Simulation summary

Crystal	Space group	Case	Functional	Strain energy per atom [meV per atom]	Average in-plane stress (σxx + σyy)/2 (tensile > 0) [GPa]
BaSrAsI	R3m	+1.6% biaxial strain in the (11-20) plane	MACE-MPA-0 (machine-learned potential)	2.429	0.566